Calculated properties

AlSiO3 (P-31m), (10-10) facet, film 12.3 angstroms in thickness
functional: vdW-DF3-opt2
remark: doubtful: it includes the strain energy of another functional's geometry
surface energy per unit area: 1.58 J/m^2

RhPtCu4 (P4/mmm), (101) surface, 10.5 Å film
functional: DFT-PBEsol
surface energy per unit area: 2.05 J/m^2

D019 Co3Pt, (0001) facet, film 4.1 angstroms in thickness
functional: r2SCAN+SOC
surface energy per unit area: 2.06 J/m^2

Sr5O4 (I4/m), (001) surface, 10.4 Å film
functional: DFT-HSE06
remark: doubtful: it includes the strain energy of another functional's geometry
surface energy per unit area: 0.36 J/m^2

Rb2PuCl6 (P-3m1), (10-10) surface, 6.3 Å film
functional: PBEsol+U
remark: doubtful: it includes the strain energy of another functional's geometry
surface energy per unit area: 0.09 J/m^2

Ti2Mo2CN (Imm2), (010) facet, film 4.2 angstroms in thickness
functional: DFT (LDA)
remark: doubtful: it includes the strain energy of another functional's geometry
surface energy per unit area: 2.39 J/m^2

Ta2WN3 (P-6m2), (11-20) facet, film 4.4 angstroms in thickness
functional: r2SCAN+SOC
remark: doubtful: it includes the strain energy of another functional's geometry
surface energy per unit area: 2.95 J/m^2

Rh4Pt (I4/m), (110) facet, film 8.5 angstroms in thickness
functional: DFT-PBEsol
surface energy per unit area: 2.94 J/m^2